Simulation summary

MoIr5 in P2/m
functional: HSE
atomic volume: 14 A^3/atom